DFT results

Q: What does DFT (PBE) give for Se_S (6-fold site) in a sheet of GeBi₂S₂Te₂ (1 of 8 replaced) (remark: doubtful)?
A: The electron affinity χ is 5.10 eV.

Task: estimate the DFT (r2SCAN) result for a 2D sheet of ordered NbSe₀.₅Te₁.₅.
Answer: computed E_gap 0.00 eV

Task: estimate the DFT (LDA) result for trigonal Y₃C₂Br (space group P3̄m1, #164).
Answer: lowest optical phonon frequency at Γ (imaginary shown as negative) -194.4 cm^-1

Q: What does DFT (PBEsol) give for Sb substituting for C (site 2 of 2) in GeC3O8 (space group C2) (1 in 6)?
A: The total magnetic moment per cell is 1 μ_B and the largest atomic spin magnetic moment is 0.218 μ_B.

Task: estimate the vdW-DF-C09 result for an orthorhombic Cu₃Ni₂(001) slab (space group Immm, #71) (d_slab = 18.6 Å).
Answer: surface energy per unit area 2.53 J/m2

Task: estimate the DFT (PBEsol) result for neutral Al_Ga in orthorhombic Al₂GaN₃ (space group Cmc2₁, #36) (48-atom cell, chemical potentials of the pure elements) (remark: doubtful: the cell isn't fully relaxed).
Answer: E_f -1.78 eV

Q: What does GFN1-xTB (tight binding) give for triclinic HfGeSi₄N₈ (space group P1, #1)?
A: The Voigt–Reuss–Hill shear modulus is 54.14 GPa, the polycrystalline Young's modulus (Hill) is 147.1 GPa and the Γ-point frequency of the computational cell's topmost phonon branch is 890.9 cm^-1.

Task: estimate the PBE0@PBE result for monoclinic ordered Ge₀.₅Sn₀.₅O₂ (space group P2₁, #4).
Answer: computed E_gap 4.80 eV

Q: What does RPBE give for a monoclinic Ti₂FeS₄(001) slab (space group C2/m, #12) (d_slab = 10.0 Å) (remark: doubtful: it includes the strain energy of another functional's geometry)?
A: The surface energy per unit area is 1.33 J/m2.

Task: estimate the PET-MAD-S 1.6 (machine-learned potential) result for tetragonal ordered Hf₀.₇₅Ti₀.₂₅C (space group P4/mmm, #123).
Answer: V/N 12.0 Å³/atom

Task: estimate the revPBE result for a sheet of TiW3Te6S2 (remark: doubtful).
Answer: WF 4.52 eV

Task: estimate the HSE06@PBE result for an alpha-CsCl(110) slab (space group Pm3̄m, #221) (d_slab = 14.4 Å).
Answer: electron affinity χ 0.77 eV

Task: estimate the DFT (PBEsol) result for C_N (site 6 of 6) in trigonal Al₅InN₆ (space group P3m1, #156) (1 of 24 replaced).
Answer: lattice parameter a 3.170 Å, c lattice constant 15.55 Å, ⟨d⟩ from the doped site to its 4 NNs 2.050 Å and change in average atomic volume 0.328 %

Task: estimate the DFT (PBE) result for the (10-10) surface of TaN (space group P63/mmc) (5.1 Å film).
Answer: DOS within ~0.2 eV of E_F 0.553 states/eV per atom

Task: estimate the RPBE result for tetragonal TaScO₄ (space group I4₁md, #109) (remark: doubtful: it includes the strain energy of another functional's geometry).
Answer: ΔH_f -2.99 eV/atom

Q: What does DFT (r2SCAN) give for Pb substituting for In in LaPtIn (space group P-62m) (16.7% Pb)?
A: The DOS within ~0.4 eV of E_F is 0.605 states/eV per atom.